Simulation summary

| crystal | space group | system | method | density of states N(E) averaged over approximately E_F ± 0.2 eV [states/eV per atom] |
|---|---|---|---|---|
| Rh3Ga | Pm-3m | (111) surface, 6.6 Å film | DFT-PBEsol | 1.232 |
| Ca2In2Bi3 | - | (001) film, about 10 Å thick ({0001} on the underlying hexagonal axes), with Tl for the outermost In | DFT (LDA) | 0.371 |
| Mg4PtPdGe2 | P-6m2 | (11-20) surface, 8.8 Å film | DFT (r2SCAN) | 0.203 |
| orthorhombic CoNb5(010) | Cmmm | 13.3 Å film | DFT-PBEsol | 1.098 |